- Al0.75Sc0.25N:Ga (8.33 cat%), layered hexagonal structure with the layers fixed flat, in-plane cell vectors of the wurtzite phase's (0001) plane scaled by +2% biaxial strain, one special quasi-random Al32Sc12Ga4N48 cell: HSE06 on r2SCAN+rVV10 geometries (remark: not checked against measurements) energy of the highest occupied state measured from the wurtzite film's, with the anions as the common reference 1.11 eV, lowest unoccupied level with respect to that of the wurtzite film, using the anions for alignment -0.34 eV
- layered hexagonal (held flat) Al0.67Sc0.33N with Ga on 16.7% of the cation sites, clamped to the wurtzite phase's (0001) plane at 0% biaxial strain, one quasi-random Al24Sc16Ga8N48 cell: HSE06 on r2SCAN+rVV10 geometries (remark: not checked against measurements) energy of the highest occupied state measured from the wurtzite film's, with the anions as the common reference 1.33 eV, lowest unoccupied level with respect to that of the wurtzite film, using the anions for alignment -0.52 eV
- layered hexagonal (held flat) GaN with Y on 33.3% of the cation sites, clamped to the wurtzite phase's (0001) plane at -3% biaxial strain, one quasi-random Ga32Y16N48 cell: HSE06 on r2SCAN+rVV10 geometries (remark: not checked against measurements) energy of the highest occupied state measured from the wurtzite film's, with the anions as the common reference 0.35 eV, lowest unoccupied level with respect to that of the wurtzite film, using the anions for alignment -0.43 eV
- layered hexagonal (held flat) GaN with Sc on 41.7% of the cation sites, clamped to the wurtzite phase's (0001) plane at +3% biaxial strain, one quasi-random Ga28Sc20N48 cell: HSE06 on r2SCAN+rVV10 geometries (remark: not checked against measurements) energy of the highest occupied state measured from the wurtzite film's, with the anions as the common reference 0.57 eV, lowest unoccupied level with respect to that of the wurtzite film, using the anions for alignment 0.19 eV
- AlN:In (16.7 cat%), layered hexagonal structure with the layers fixed flat, in-plane cell vectors of the wurtzite phase's (0001) plane scaled by -3% biaxial strain, one special quasi-random Al40In8N48 cell: HSE06 on r2SCAN+rVV10 geometries (remark: not checked against measurements) energy of the highest occupied state measured from the wurtzite film's, with the anions as the common reference 0.40 eV, lowest unoccupied level with respect to that of the wurtzite film, using the anions for alignment -0.75 eV
- AlN:La (16.7 cat%), layered hexagonal structure with the layers fixed flat, in-plane cell vectors of the wurtzite phase's (0001) plane scaled by +3% biaxial strain, one special quasi-random Al40La8N48 cell: HSE06 on r2SCAN+rVV10 geometries (remark: not checked against measurements) energy of the highest occupied state measured from the wurtzite film's, with the anions as the common reference 0.46 eV, lowest unoccupied level with respect to that of the wurtzite film, using the anions for alignment 0.19 eV
- layered hexagonal (held flat) AlN with Mg on 16.7% of the cation sites and Ta on 8.33% of the cation sites, clamped to the wurtzite phase's (0001) plane at -3% biaxial strain, one quasi-random Al36Mg8Ta4N48 cell: HSE06 on r2SCAN+rVV10 geometries (remark: not checked against measurements) energy of the highest occupied state measured from the wurtzite film's, with the anions as the common reference 0.81 eV, lowest unoccupied level with respect to that of the wurtzite film, using the anions for alignment -0.42 eV
- AlN:Lu (16.7 cat%), layered hexagonal structure with the layers fixed flat, in-plane cell vectors of the wurtzite phase's (0001) plane scaled by -2% biaxial strain, one special quasi-random Al40Lu8N48 cell: HSE06 on r2SCAN+rVV10 geometries (remark: not checked against measurements) energy of the highest occupied state measured from the wurtzite film's, with the anions as the common reference 1.31 eV, lowest unoccupied level with respect to that of the wurtzite film, using the anions for alignment -0.17 eV
- AlN:In (8.33 cat%), layered hexagonal structure with the layers fixed flat, in-plane cell vectors of the wurtzite phase's (0001) plane scaled by -3% biaxial strain, one special quasi-random Al44In4N48 cell: HSE06 on r2SCAN+rVV10 geometries (remark: not checked against measurements) energy of the highest occupied state measured from the wurtzite film's, with the anions as the common reference 0.84 eV, lowest unoccupied level with respect to that of the wurtzite film, using the anions for alignment -0.18 eV
- GaN:Sc (33.3 cat%), layered hexagonal structure with the layers fixed flat, in-plane cell vectors of the wurtzite phase's (0001) plane scaled by -2% biaxial strain, one special quasi-random Ga32Sc16N48 cell: HSE06 on r2SCAN+rVV10 geometries (remark: not checked against measurements) energy of the highest occupied state measured from the wurtzite film's, with the anions as the common reference 0.71 eV, lowest unoccupied level with respect to that of the wurtzite film, using the anions for alignment 0.22 eV
- GaN:La (33.3 cat%), layered hexagonal structure with the layers fixed flat, in-plane cell vectors of the wurtzite phase's (0001) plane scaled by +1% biaxial strain, one special quasi-random Ga32La16N48 cell: HSE06 on r2SCAN+rVV10 geometries (remark: not checked against measurements) energy of the highest occupied state measured from the wurtzite film's, with the anions as the common reference 0.29 eV, lowest unoccupied level with respect to that of the wurtzite film, using the anions for alignment -0.13 eV
- layered hexagonal (held flat) GaN with B on 16.7% of the cation sites, clamped to the wurtzite phase's (0001) plane at +1% biaxial strain, one quasi-random Ga40B8N48 cell: HSE06 on r2SCAN+rVV10 geometries (remark: not checked against measurements) energy of the highest occupied state measured from the wurtzite film's, with the anions as the common reference 0.31 eV, lowest unoccupied level with respect to that of the wurtzite film, using the anions for alignment -0.30 eV
- GaN:Sc (8.33 cat%), layered hexagonal structure with the layers fixed flat, in-plane cell vectors of the wurtzite phase's (0001) plane scaled by -2% biaxial strain, one special quasi-random Ga44Sc4N48 cell: HSE06 on r2SCAN+rVV10 geometries (remark: not checked against measurements) energy of the highest occupied state measured from the wurtzite film's, with the anions as the common reference 0.01 eV, lowest unoccupied level with respect to that of the wurtzite film, using the anions for alignment -0.17 eV
- Al0.67Sc0.33N:La (16.7 cat%), layered hexagonal structure with the layers fixed flat, in-plane cell vectors of the wurtzite phase's (0001) plane scaled by +3% biaxial strain, one special quasi-random Al24Sc16La8N48 cell: HSE06 on r2SCAN+rVV10 geometries (remark: not checked against measurements) energy of the highest occupied state measured from the wurtzite film's, with the anions as the common reference 0.60 eV, lowest unoccupied level with respect to that of the wurtzite film, using the anions for alignment -0.47 eV
- AlN:Lu (8.33 cat%), layered hexagonal structure with the layers fixed flat, in-plane cell vectors of the wurtzite phase's (0001) plane scaled by -1% biaxial strain, one special quasi-random Al44Lu4N48 cell: HSE06 on r2SCAN+rVV10 geometries (remark: not checked against measurements) energy of the highest occupied state measured from the wurtzite film's, with the anions as the common reference 1.43 eV, lowest unoccupied level with respect to that of the wurtzite film, using the anions for alignment 0.20 eV
- layered hexagonal (held flat) GaN with Sc on 16.7% of the cation sites, clamped to the wurtzite phase's (0001) plane at -3% biaxial strain, one quasi-random Ga40Sc8N48 cell: HSE06 on r2SCAN+rVV10 geometries (remark: not checked against measurements) energy of the highest occupied state measured from the wurtzite film's, with the anions as the common reference 0.38 eV, lowest unoccupied level with respect to that of the wurtzite film, using the anions for alignment -0.64 eV